Simulation summary

When triclinic La₃Bi₁₃Ti₁₂O₄₈ (P1, no. 1) is calculated with r2SCAN, the hole effective mass at 2° from the b axis is 4.2 m_0 and the hole effective mass at 2 degrees from the crystallographic a direction is 7.8 m_0.
We ran r2SCAN on monoclinic Ca₂LuBiO₆ (P2₁/c, no. 14) and found that its hole effective mass along the b axis is 2.8 m_0, its effective hole mass along a direction tilted 23° from the normal to the b–c plane is 3.1 m_0 and its hole effective mass at 3° from [101̄] is 4.6 m_0.
We ran r2SCAN on Pb2Pd(SeO3)2Cl2 (P21/c) and found that its effective mass of holes along c* is 1.4 m_0, its hole effective mass along the b axis is 2.0 m_0 and its hole mass along the a-axis is 2.4 m_0.
We ran r²SCAN+rVV10 on K3PdCl5 (P4/mbm) and found that its hole effective mass m_h* in the (001) plane is 3.9 m_0 and its m*_h,∥c is 2.5 m_0.
We ran r²SCAN+rVV10 on Li4AgBr5 (P3m1) and found that its hole effective mass m_h* in the (001) plane is 1.5 m_0.
We ran r²SCAN+rVV10 on monoclinic C₁₂H₁₂N₂O₂ (P2₁/c, no. 14) and found that its hole effective mass at 4 degrees from the crystallographic a direction is 10 m_0 and its hole effective mass along the b axis is 36 m_0.
We ran r²SCAN+rVV10 on triclinic C₂₂H₁₂F₈N₆NiO₂ (P1̄, no. 2) and found that its hole mass along the a-axis is 3.2 m_0.
When tetragonal Cs₄NaAg₃F₁₂ (I4/mmm, no. 139) is calculated with r2SCAN, the hole effective mass m_h* in the (001) plane is 1.1 m_0.
When orthorhombic SmYS₂I₂ (Pmm2, no. 25) is calculated with r²SCAN+rVV10, the m*_h,∥c is 0.74 m_0, the hole mass along the a-axis is 1.2 m_0 and the hole effective mass along the b axis is 1.8 m_0.
We ran r2SCAN on tetragonal KNaMoO₂F₄ (P4/nmm, no. 129) and found that its hole effective mass m_h* in the (001) plane is 33 m_0 and its m*_h,∥c is 2.8 m_0.
We ran r²SCAN+rVV10 on tetragonal Cs₃Hg₂Cl₇ (I4/mmm, no. 139) and found that its hole effective mass m_h* in the (001) plane is 0.49 m_0.
When CsMnInCl6 (P312) is calculated with r²SCAN+U+rVV10, the hole effective mass m_h* in the (001) plane is 8.7 m_0 and the m*_h,∥c is 28 m_0.
We ran r2SCAN on orthorhombic dipotassium peroxide (Cmce, no. 64) and found that its m*_h,∥c is 6.4 m_0, its hole effective mass along the b axis is 8.1 m_0 and its hole mass along the a-axis is 12 m_0.
We ran r²SCAN+rVV10 on tetragonal Ba₈P₅H (I4̄, no. 82) and found that its hole effective mass m_h* in the (001) plane is 1.9 m_0 and its m*_h,∥c is 1.6 m_0.
We ran r2SCAN on monoclinic BaLa₂(Te₃O₈)(TeO₃)₂ (C2/c, no. 15) and found that its hole effective mass along the b axis is 1.8 m_0, its effective hole mass along a direction tilted 18° from the normal to the b–c plane is 2.1 m_0 and its hole eff. mass (18° from c) is 13 m_0.
When monoclinic barium tetrafluoroborate (C2/m, no. 12) is calculated with r2SCAN, the hole effective mass along the b axis is 8.9 m_0 and the hole effective mass at 5 degrees from the crystallographic a direction is 18 m_0.